Computed values

We ran MACE-MPA-0+D3(BJ) (machine-learned potential) on ordered Mg₀.₇₅Zn₀.₂₅Ge₀.₅Si₀.₅O₃ in P1, #1 and found that its transverse speed of sound in a polycrystal is 4.123 km/s and its elastic Debye temperature is 618.1 K. When MgHgZn2TeSe3 in P1 is calculated with r2SCAN, the transverse speed of sound in a polycrystal is 1.915 km/s and the elastic Debye temperature is 214.0 K. We ran PET-OMat-S (machine-learned potential) on the aluminum indium arsenide Al₂InAs₃ in Cmc2₁, #36 and found that its transverse speed of sound in a polycrystal is 2.784 km/s and its elastic Debye temperature is 314.0 K. When ordered BaSe₀.₄S₀.₄Te₀.₂ in Cm, #8 is calculated with PET-OMAD-S (machine-learned potential), the transverse speed of sound in a polycrystal is 2.068 km/s and the elastic Debye temperature is 208.9 K. We ran SevenNet-0 (machine-learned potential) on the Pd-Cd-Ni compound Pd₁₀CdNi in C2/m, #12 and found that its transverse speed of sound in a polycrystal is 1.653 km/s and its elastic Debye temperature is 223.7 K. We ran SevenNet-l3i5 (machine-learned potential) on the Mn-Co-Ru compound MnCo₃Ru₂ in Amm2, #38 and found that its transverse speed of sound in a polycrystal is 2.814 km/s and its elastic Debye temperature is 410.6 K. We ran PBEsol on the Fe-Pt-Ni compound Fe₂Pt₃Ni in P4/mmm, #123 and found that its transverse speed of sound in a polycrystal is 2.592 km/s and its elastic Debye temperature is 364.7 K. We ran SevenNet-0 (machine-learned potential) on Cu₄Y₃Si₂Ge₂ in Cm, #8 and found that its transverse speed of sound in a polycrystal is 2.461 km/s and its elastic Debye temperature is 317.8 K. When HgBe₃Te₃S in R3m, #160 is calculated with HSE06, the transverse speed of sound in a polycrystal is 2.366 km/s and the elastic Debye temperature is 275.4 K. When Fe₄As₃PSe₄ in P1, #1 is calculated with MACE-MPA-0 (machine-learned potential), the transverse speed of sound in a polycrystal is 3.728 km/s and the elastic Debye temperature is 492.0 K. When the barium strontium magnesium oxide BaSr₂Mg₃O₆ in C2, #5 is calculated with r2SCAN, the transverse speed of sound in a polycrystal is 3.137 km/s and the elastic Debye temperature is 415.5 K. When the mercury phosphide HgP₂ in Pna2₁, #33 is calculated with PBEsol, the transverse speed of sound in a polycrystal is 2.246 km/s and the elastic Debye temperature is 264.0 K. When the Ta-V-Cr-Fe compound Ta₈VCr₃Fe₄ in P4/mmm, #123 is calculated with PET-OMat-S (machine-learned potential), the transverse speed of sound in a polycrystal is 2.454 km/s and the elastic Debye temperature is 335.3 K. When Zn5CdBe2S4Te4 in Cm is calculated with PET-OMAD-S+D3(BJ) (machine-learned potential), the transverse speed of sound in a polycrystal is 2.314 km/s and the elastic Debye temperature is 275.3 K. When the Ti-Ir-Cu-Ni compound Ti₁₂Ir₂CuNi in Fm3̄, #202 is calculated with MACE-MPA-0 (machine-learned potential), the transverse speed of sound in a polycrystal is 2.275 km/s and the elastic Debye temperature is 308.0 K. We ran Stillinger-Weber (force field) on ordered Cd₀.₂₅Zn₀.₃₇₅Hg₀.₃₇₅S₀.₂₅Te₀.₇₅ in C2, #5 and found that its transverse speed of sound in a polycrystal is 1.782 km/s and its elastic Debye temperature is 192.9 K.